formula & system & theory & remark & result \\
\hline
reduced-density amorphous InGaZnO$_{4}$ (ρ = 4.75 g cm⁻³) & In atom (bonded to 6 O; 2.80 Å from the defect) at interstitial H (charge -1; as a hydroxyl; nearest metals In at 2.5 Å, Zn at 2.5 Å, In at 2.8 Å, Ga at 2.9 Å and In at 3.0 Å) & LAK on r²SCAN geometries & such values missed their lab check, which had only other elements; a learned potential made the glass; metals trap two of the electrons, and in HSE06 such forms are almost never as stable as charge +1 & QCC C_Q for In-115 -112 MHz \\
amorphous multicomponent oxide with In, Ga and Zn cations in a mole ratio of 2:1:3 & In atom (bonded to 5 O at 2.08 to 2.16 Å), defect-free, quenched sample 2 & r2SCAN & such values missed their lab check, which had only other elements; a learned potential made the glass & QCC C_Q for In-115 152 MHz; quadrupole asymmetry parameter η 0.26 \\
amorphous multicomponent oxide with In, Ga and Zn cations in a mole ratio of 1:2:1 & In atom (bonded to 6 O; 3.52 Å from the defect) at an O vacancy holding one H (charge -1; as H on metal; the missing O was bonded to 1 Ga and 3 Zn; nearest metals Zn at 1.7 Å, Zn at 1.8 Å, Zn at 2.3 Å, Ga at 2.8 Å and In at 3.5 Å) & LAK on r²SCAN geometries & such values missed their lab check, which had only other elements; a learned potential made the glass; metals trap two of the electrons, and in HSE06 such forms are almost never as stable as charge +1 & QCC C_Q for In-115 138 MHz \\
amorphous In-Ga mixed oxide with a molar In-to-Ga ratio of 1:1 & In atom (bonded to 6 O at 2.10 to 2.36 Å), defect-free, quenched sample 4 & LAK on r²SCAN geometries & such values missed their lab check, which had only other elements; a learned potential made the glass & QCC C_Q for In-115 -178 MHz \\
amorphous In-Ga mixed oxide with a molar In-to-Ga ratio of 3:1 & In atom (bonded to 5 O at 2.02 to 2.34 Å), defect-free, quenched sample 1 & HSE06 on r²SCAN geometries & such values missed their lab check, which had only other elements; a learned potential made the glass & QCC C_Q for In-115 -182 MHz \\
amorphous In2O3 & In atom (bonded to 6 O; to 5 O without the defect; 3.31 Å from the defect) at an O vacancy holding one H (charge +1; as H on metal; the missing O was bonded to 3 In; nearest metals In at 1.6 Å, In at 2.2 Å, In at 2.4 Å, In at 3.1 Å and In at 3.8 Å) & LAK on r²SCAN geometries & such values missed their lab check, which had only other elements; a learned potential made the glass; includes a lasting rearrangement of the glass & QCC C_Q for In-115 148 MHz \\
amorphous multicomponent oxide with In, Ga and Zn cations in a mole ratio of 3:1:2 & In atom (bonded to 5 O at 2.06 to 2.17 Å), defect-free, quenched sample 6 & r2SCAN & such values missed their lab check, which had only other elements; a learned potential made the glass & QCC C_Q for In-115 116 MHz; quadrupole asymmetry parameter η 0.28 \\
amorphous multicomponent oxide with In, Ga and Zn cations in a mole ratio of 2:1:2 & In atom (bonded to 5 O; 2.79 Å from the defect) at an O vacancy (charge +2; the missing O was bonded to 2 In and 2 Zn; nearest metals In at 2.4 Å, Zn at 2.7 Å, In at 2.8 Å, Zn at 3.2 Å and In at 3.6 Å) & HSE06 on r²SCAN geometries & such values missed their lab check, which had only other elements; a learned potential made the glass; includes a lasting rearrangement of the glass & QCC C_Q for In-115 281 MHz \\